Calculated properties

## SiFI3* dissociation to SiFI2* and I* on Mo/Si-terminated t-MoSi2(110)
harmonic transition-state theory on rev-vdW-DF2 results
remark: this method missed its lab check on barriers; it probably has a faster way to split
log10 of the forward rate coefficient in s⁻¹ at 200 °C: 10.2
log10 of the forward rate coefficient in s⁻¹ at 300 °C: 10.6
log10 of the forward rate coefficient in s⁻¹ at 400 °C: 10.9
log10 of the reverse rate constant in s⁻¹ at 300 °C, per site at unit coverages: 4.0
log10 of the reactive uptake coefficient per gas-surface collision at T = 300 °C: 0.0

## an extra Ni atom in amorphous SiBCN with 8% H, charge -1, mean over cells' lowest sites
r2SCAN meta-GGA results
remark: this method missed its lab check; the glass is a bond-switching model; the guest binds to a flaw of the glass in some cells
distance between Ni and the closest atom: 1.91 angstrom

## amorphous oxide with a metal composition of In:Ga:Zn = 4:1:1, Zn atom (bonded to 4 O; 2.54 Å from the defect) at interstitial H (charge -1; as a hydroxyl; nearest metals In at 2.5 Å, In at 2.5 Å, Zn at 2.5 Å, In at 2.8 Å and In at 3.0 Å)
r2SCAN meta-GGA results
remark: such values missed their lab check; a learned potential made the glass; metals trap two of the electrons, and in HSE06 such forms are almost never as stable as charge +1; includes a lasting rearrangement of the glass
electric quadrupole interaction constant C_Q(⁶⁷Zn): -21.8 MHz
asymmetry parameter of the nuclear quadrupole interaction: 0.48

## Nb (No. 229), Ir_i diffusion
r2SCAN meta-GGA results
net Bader charge of the Ir atom in the transition state: -1.93 e
μ(Ir) at the transition state: 0 μB
transition-state relaxation volume: 24.8 Å³
minimum Ir-Nb distance at the transition state: 2.39 angstrom

## SiHCl3 adsorbate on Si-terminated Mo3Si(110) bearing 8.9 C atoms nm⁻², periodic surface cell of 1.35 square nanometres
rev-vdW-DF2 results
remark: the surface itself rearranges; may include a further rebuilding of the surface
q_Bader(ads): -0.04 e
change in surface work function after adsorption: 0.04 eV
highest harmonic wavenumber of the adsorbate: 2125 cm⁻¹

## α-Al2O3 (No. 167), Zr-Zr pair (Zr_Al–Zr_Al), charge +1, spin 1/2, about D3 symmetry, nucleus: Al with 6 O at 1.83 to 2.01 Å, 3.51 Å from the atom with the most spin, mean of 6 alike
DD-PBE0 on HSE06 geometries results
²⁷Al CQ: -3.78 MHz
Voronoi spin population of the atom: 0.001 electrons

## CH2CH2OH/Ir(111) (methylcyclopentadienyl precoverage 1.9 nm⁻²), periodic surface cell of 1.61 square nanometres
r2SCAN+rVV10//rev-vdW-DF2 results
remark: the same calculation in rev-vdW-DF2 missed its lab check on clean surfaces; the clean surface's cell may differ in width
adsorption energy relative to that on the clean surface (positive = destabilized): 0.25 eV

## a-GeSe, reaction Ge-Se + CH3OH → Ge-OCH3 + H-Se of one molecule with one Ge-Se bond, at a typical bond of length 2.4 Å, where the Ge under attack has 2 Se and 2 Ge neighbors and the departing Se has 2 Ge, at 96° to the bond
rev-vdW-DF2 on r2SCAN+rVV10 geometries results
remark: not checked against measurements; a learned potential made the glass
insertion energy of the intact molecule from the gas phase to a site beside the bond in the empty glass: -0.71 eV

## a-La2Si2O7, one Ar atom, at the bottleneck of one simulation cell, centered 1.72 Å from the nearest atom of the unperturbed glass, shortest guest–host contact Ar···O 2.69 Å
r2SCAN+rVV10 results
remark: not checked against measurements; a learned potential made the glass; bonds of the glass change; what the saddle joins is unconfirmed; the top is approximate, as no saddle converged
ETS − E_gas for permeation (TS: highest point of the easiest path through the glass, gas: free-gas reference state): 2.73 eV
migration barrier from the lowest-energy site to the highest saddle point on the most favorable path through the glass: 2.88 eV
zero-point energy correction to the permeation barrier: 0.03 eV

## gas-phase ion-pair formation e⁻ + Pt(OH)(dmap) → Pt(dmap)⁺ + OH⁻ + e⁻, dmap: 1-dimethylamino-2-propoxo
r2SCAN-D4//ωB97X-D3(BJ) results
remark: not checked against measurements
thermochemical threshold Eth(0 K): 8.77 eV

## rhombohedral LaAlO3 (R-3c), interstitial Mn, in the lowest form on its migration path
DFT (PBEsol) results
remark: rough, as the host's stress is far from linear; a rival form or path lies close; not checked against measurements
trace of the relaxation volume tensor for q = +2, EF at the VBM: 17.9 Å³
relaxation volume of the defect with charge +2, electron chemical potential at the CBM: 15.5 Å³

## intermediate in the gas-phase ligand-exchange reaction In(CH3)Cl2 + Al(CH3)3 → In(CH3)2Cl + Al(CH3)2Cl, 2S+1 = 1, both reactant-side and product-side bonds present
r2SCAN-D4//ωB97X-D3(BJ) results
remark: not checked against measurements
H_rel (298 K, separated reactants as zero): -99.5 kJ/mol

## HfZrO4 (No. 2), Co interstitial (Co_i), ordered phase of the alloy
r2SCAN meta-GGA results
remark: a lower state may be missing
on-site magnetic moment of Co in the +3 charge state, integrated over the PAW sphere: 1.77 μB
on-site magnetic moment of Co in the +2 charge state, integrated over the PAW sphere: 1.00 μB
on-site magnetic moment of Co in the 0 charge state, integrated over the PAW sphere: 1.29 μB

## CO adsorbed on the bare (0001) facet of Re, molecularly adsorbed at 0.95 per nm²
RPBE results
remark: the same calculation in r2SCAN+rVV10 missed its lab check
electronic adsorption energy ΔE_ads, exothermic negative: -1.54 eV

## initially bare Pd(111), after adsorbing 7.6 Cl per nm², reaction 1/2 Cl2(g) → Cl(surface), 0.79 nm² cell
RPBE//r2SCAN+rVV10 results
remark: r2SCAN+rVV10 missed its lab check; its electronic state is in doubt; r2SCAN+rVV10's magnetism here may be an artefact
mean reaction energy between zero coverage and this coverage: -0.89 eV
average ΔE of reaction over the coverage range from 5.1 per nm² to the present coverage: -0.20 eV

## bilayer of GaSe-type Ga2SSe (S-Ga-Ga-Se from the bottom) with its upper layer shifted 5/6 of the cell's long diagonal from AbbA AccA stacking, sites lettered from the bottom, anions in capitals, AbbA BaaB is at 1/3
r2SCAN+rVV10 results
remark: not checked against measurements
energy relative to AbbA BaaB stacking: 41.08 meV per unit cell
vdW gap d_vdW (atomic plane to atomic plane): 3.619 angstrom
electrostatic potential difference (vacuum above minus vacuum below): 442.0 mV

## cubic Y2O3, substitutional Sb impurity at the Y site (Sb_Y), Y sublattice position coordinated by 6 O atoms, mean separation 2.28 Å, total spin magnetization 0 μB (charge state -2), 1 μB (charge state -3)
DD-r2SCAN results
remark: a lower electronic state was found; it has rearranged away from the named sites; one charge is never the lowest (negative U); one vibration describes it poorly; from an extrapolated curve; such barriers missed their lab check, and real ones can be far lower
Marcus electron-capture barrier, q = -2: 0.21 eV

## transition state of the gas-phase ligand exchange Co(acac)2 + BCl3 → Co(acac)Cl + BCl2OC(CH3)(CHC(CH3)(O)), quartet path, step 2 of 2; acac: acetylacetonate
ωB97X-D3(BJ) results
r(Co–O) of the scissile bond: 2.03 angstrom
Mayer bond order for the cobalt–oxygen bond that undergoes cleavage in the reaction: 0.28
r(B–Cl) of the scissile bond: 2.81 angstrom
Mayer bond order for the boron–chlorine bond that undergoes cleavage in the reaction: 0.20
d(Co–Cl) for the bond formed by the reaction: 2.23 angstrom
Co-Cl MBO (bond formed on reaction): 0.74

## 4H-SiC (No. 186), Si-H pair (Si_C–H_i), hexagonal C site, spin moment 0 μB in charge state +1 and 1 μB in charge state 0, metastable in charge state +1
DD-r2SCAN results
remark: one charge is never the lowest (negative U); such values missed their lab check
vertical optical transition energy for electron ionization at q = 0: 2.33 eV
vertical luminescence energy for valence-band hole capture, initial defect charge 0: 1.17 eV

## a shorted capacitor of wurtzite AlN (0001) between Pd(001) electrodes, 8 cation planes thick, fcc Pd strained to fit the film, abrupt single-domain model
RPBE on r2SCAN+rVV10 geometries results
remark: the same calculation in r2SCAN+rVV10 missed its lab check; includes any change in the interface's bonding
Φn(P away from electrode) − Φn(P toward electrode): 0.45 eV

## amorphous HfO2 with 6.7 OH groups/nm², Ti atom (in C9H21O3Ti; bonded to 3 O, and to 2 O of the surface) of the adsorbed product of the step O-H* + Ti(OiPr)4 → O-Ti(OiPr)3* + iPrOH, areal coverage of 0.84 per square nanometer
PBEsol ΔSCF on r2SCAN+rVV10 geometries results
remark: not checked against measurements; one small patch, and a learned potential made the glass; the product may have lower forms; less sure for a transition metal in a compound
core-level Ti 2p3/2 binding-energy shift (relative to Ti bonded to 4 O in gaseous Ti(OiPr)4): -0.61 eV

## amorphous In-Zn oxide (In:Zn = 1:3), O atom (bonded to 3 Zn; 3.12 Å from the defect) at interstitial H (charge -1; as a hydroxyl; nearest metals In at 2.5 Å, Zn at 2.5 Å, Zn at 2.6 Å, Zn at 2.6 Å and Zn at 2.7 Å)
r2SCAN meta-GGA results
remark: such values missed their lab check; a learned potential made the glass; it may ionize in a larger cell; metals trap two of the electrons, and in HSE06 such forms are almost never as stable as charge +1; includes a lasting rearrangement of the glass
nuclear quadrupole coupling constant C_Q of ¹⁷O: 3.58 MHz
asymmetry parameter of the nuclear quadrupole interaction: 0.49

## second transition state in the aqueous cleavage of the Si-N bond of SiF2-NH in the ring SiF2NH(SiH2NH)3 (a cluster model of silicon nitride) by H3PO4, 3 further explicit waters, etchant at 1 mol/L, associative path; at this point: Si-N breaks
B3LYP-D4/C-PCM results
length of the Si–N bond to the leaving group: 2.635 angstrom
imaginary frequency (absolute value): 102 cm⁻¹

## Ge3N4 (P63/m), β-Si3N4-type structure, in tension along [2-1-10], other stresses relaxed
r2SCAN meta-GGA results
remark: on a coarse k-mesh that may miss the band edges
band gap at the r2SCAN maximum stress: 0.18 eV